Calculated properties

Calculations on the (601) surface of AgBi2Te4 [C2/m] with r2SCAN+rVV10 yield a work function of 4.96 eV.
With DFT (r2SCAN), we obtain for a (101̄4) slab of Ni₃Ga₂Si₃ [R3̄m] (NSP calculation) a work function of 4.61 eV.
With DFT (r2SCAN), we obtain for a (101̄2) slab of Zr₂SiAs [P6₃/mmc] a work function of 3.11 eV.
With DFT (r2SCAN), we obtain for a (0 1 1) slab of Hf₃GaN [Cmcm] a work function of 3.75 eV.
With DFT (r2SCAN), we obtain for a (1 0 1) slab of Fe₄CoAl [P4/mmm] a work function of 4.07 eV.
With DFT (r2SCAN), we obtain for a (1 2 3̄) slab of MnFe₃Ga [P2₁/m] a work function of 3.78 eV.
Calculations on a (0 0 1) slab of Zr₆AgAu₂ [Fmmm] with DFT (r2SCAN) yield a work function of 4.31 eV.
With DFT (r2SCAN), we obtain for a (101̄0) slab of ScZr₂Ni₂ [R3̄] (NSP calculation) a work function of 3.73 eV.
Calculations on the (0001) surface of FeAl2Si [P63/mmc] (no spin) with DFT (r2SCAN) yield a work function of 3.22 eV.
With DFT (r2SCAN), we obtain for the (100) surface of Li4Ir3Al5 [Imm2] a work function of 4.21 eV.
Calculations on a (0 1 0) slab of YTe₃ [Cmcm] with r2SCAN+rVV10 yield a work function of 4.97 eV.
With DFT (r2SCAN), we obtain for a (1 1 0) slab of LiTa₃Os₄ [I4₁/amd] a work function of 4.78 eV.
With DFT (r2SCAN), we obtain for a (112̄3) slab of W₂Mo₂C₃O₂ [R3̄m] a work function of 4.70 eV.
Calculations on the (011) surface of Pr3Cu4Sn4 [Immm] with DFT (r2SCAN) yield a work function of 3.69 eV.
With DFT (r2SCAN), we obtain for a (0 0 1) slab of Y₄Pt₉Al₂₇ [C2/m] a work function of 4.01 eV.
With DFT (r2SCAN), we obtain for the (0001) surface of Hf2BN [P63/mmc] a work function of 4.76 eV.
Calculations on the (10-10) surface of HfW4C5 [P63/mmc] with DFT (r2SCAN) yield a work function of 4.54 eV.
Calculations on a (0001) slab of LiPt [P6̄m2] with DFT (r2SCAN) yield a work function of 2.63 eV.
With DFT (r2SCAN), we obtain for a (1 1 1) slab of Pd₂In₃Sn [Pn3̄m] a work function of 4.18 eV.
Calculations on the (131) surface of YTcSi2 [Cmcm] with DFT (r2SCAN) yield a work function of 4.27 eV.
Calculations on the (111) surface of BaZnIn6 [P4/mmm] with DFT (r2SCAN) yield a work function of 3.90 eV.
With DFT (r2SCAN), we obtain for a (0 1 0) slab of Pd₂Cu₃Hg₂ [Cmmm] a work function of 4.25 eV.
With DFT (r2SCAN), we obtain for the (10-10) surface of Re3B4 [P63/mmc] a work function of 4.89 eV.
Calculations on the (102) surface of Li11Ti24N36 [Pmmm] with DFT (r2SCAN) yield a work function of 4.83 eV.
Calculations on the (10-10) surface of Lu3Pd4 [R-3] with r2SCAN+rVV10 yield a work function of 3.56 eV.
Calculations on the (010) surface of Y2PdSe [Cmcm] with DFT (r2SCAN) yield a work function of 3.00 eV.
Calculations on the (101) surface of RaPdSi [Pnma] with DFT (r2SCAN) yield a work function of 2.00 eV.
Calculations on a (2 2 1) slab of TiTc [Pm3̄m] with DFT (r2SCAN) yield a work function of 4.04 eV.
With DFT (r2SCAN), we obtain for a (0001) slab of Nd₂Ni₂S [R3̄m] a work function of 4.53 eV.
Calculations on the (010) surface of PdPtZnPb [Cmcm] with DFT (r2SCAN) yield a work function of 3.95 eV.
Calculations on a (2 3 1) slab of HoErReB₆ [Pbam] with r2SCAN+rVV10 yield a work function of 3.80 eV.
With DFT (r2SCAN), we obtain for a (1 2 0) slab of Sc₄Os₃In [Cmmm] a work function of 3.96 eV.